Simulation summary

Formula & Symmetry & System & Theory & Result \\
\hline
Ca2NiAg & Pmma, no. 51 & - & DFT (r2SCAN) & net magnetic moment μ 0.00 μB/atom \\
K12Ga5Ge7H41 & Pm, no. 6 & (100) surface plane & DFT (r2SCAN) & γ_surf 0.20 J m-2 \\
NaTiHg & Pbcm, no. 57 & - & DFT (r2SCAN) & E_form -0.14 eV/atom \\
CuCdSi3As5 & P1, no. 1 & element: Si & r2SCAN, initial state alone & average silicon 2p3/2 XPS binding energy (initial-state estimate) 100.77 eV; site-to-site spread (max − min) of Si 2p3/2 binding energies in the initial-state approximation 1.35 eV \\